Simulation summary

## free-standing Hf0.5Zr0.5O2 slab (parent phase: polar orthorhombic Pca21, orientation: (010), cation layers: 8), clean slab, c as the polar axis, Hf layers alternating with Zr layers
r2SCAN+rVV10 results
remark: this method missed its lab check
interlayer relaxation between cation layers 1 and 2 relative to the bulk (numbered from the surface, averaged over both faces): -3.4 %
interlayer relaxation between cation layers 2 and 3 relative to the bulk (numbered from the surface, averaged over both faces): 0.2 %
interlayer relaxation between cation layers 3 and 4 relative to the bulk (numbered from the surface, averaged over both faces): -0.5 %
interlayer relaxation between cation layers 4 and 5 relative to the bulk (numbered from the surface, averaged over both faces): 0.1 %

## amorphous HfO2 film surface with an areal OH density of 6.7/nm², reaction O-H* + Hf(OtBu)4 → O-Hf(OtBu)3* + tBuOH (Hf(OtBu)4 = tetrakis(tert-butoxo)hafnium) at a full inhibitor layer of (dimethylamino)trimethylsilane (bound by SiMe3(NMe2) + H* → SiC3H9* + C2H7N; 2.5 per nm²), 1.19 nm² supercell, gas pressure 10 Pa
transition-state theory on HSE06-D3(BJ)//r2SCAN+rVV10 results
remark: not checked against measurements; a surface atom is drawn up, over an unknown barrier; crowded by its periodic images; from a constrained structure, not a true saddle; one patch of a glass that a learned potential made; the top may be a constrained point on the way into the layer; with estimated vibrations
Arrhenius activation energy for reaction from the adsorbed state (250 °C): 1.43 eV
log10[k(250 °C)/s⁻¹] for the adsorbed precursor state reacting: -5.0

## bare Co(0001), ordered monolayer of the carboxylic acid C12H24O2 (R-COOH → RCOO* + ½ H2, R = undecyl), 3.81 molecules per nm², 1 per cell
rev-vdW-DF2 results
remark: this kind of calculation missed its lab check; such changes were mostly too negative
work function change upon coating: -1.31 eV

## wurtzite aluminum nitride (#186), Mo_{i}, growth conditions chosen to minimise the dopant's formation energy, Mo chemical potential 0 eV referenced to the element
r2SCAN with HSE06 band edges results
remark: a lower state may be missing; not checked against measurements
charge-state +1 formation energy (E_F at the VB maximum): 6.32 eV
charge-state 0 formation energy (E_F at the VB maximum): 10.04 eV

## amorphous Al2O3 film surface with an areal OH density of 7.2/nm², reaction O-H* + HfCl4 → O-HfCl3* + HCl, 1.11 nm² supercell, gas pressure 10 Pa
transition-state theory on HSE06-D3(BJ)//r2SCAN+rVV10 results
remark: r2SCAN+rVV10 missed its lab check on sticking probabilities; includes a surface proton's move; one patch of a glass that a learned potential made; other bonds change too; the saddle may be that of another motion; the slab has a lower form
Arrhenius activation energy for reaction from the adsorbed state (250 °C): 0.81 eV
log10[k(250 °C)/s⁻¹] for the adsorbed precursor state reacting: 6.5

## reaction Ir(cyclo[CCHCHCHCH])(CO)2* → Ir(CO)2* + cyclo[CCHCHCHCH]* on Si-terminated IrSi(011) (axes b < a < c)
r2SCAN+rVV10//rev-vdW-DF2 results
remark: this method puts whole depositions too far uphill
reaction energy at infinite separation of the adsorbed species: -0.32 eV

## Cu_i in amorphous La2Hf2O7, q = +1 e, Fermi level in mid-gap, arithmetic mean over the global-minimum sites of the cells
DD-PBE0 on r2SCAN geometries results
remark: not checked against measurements; a learned potential made the glass
solution energy relative to an isolated Cu atom: -2.43 eV

## bixbyite indium oxide (#206), Mo_{In}, charge state +3, at the In site coordinated by 6 O at 2.13–2.23 Å
r²SCAN results
remark: such values missed their lab check, which had only other elements
ΔE_B(In 3d) relative to the perfect crystal (initial state, mean of 2 atoms 3.4 Å from the defect centre): 1.11 eV
initial-state ΔE_B(In 3d) w.r.t. perfect crystal (avg. of 2 atoms at r = 3.5 Å from defect center, lower-valued of 2 site types at this r): 1.11 eV
mean In 3d BE shift vs. defect-free bulk in the initial-state approximation (2 atoms 3.5 Å from the defect centre, higher-valued of 2 groups at this distance): 1.23 eV
In 3d E_B(defective) − E_B(pristine) in the initial-state picture for an atom 3.8 Å from the defect centre: 1.05 eV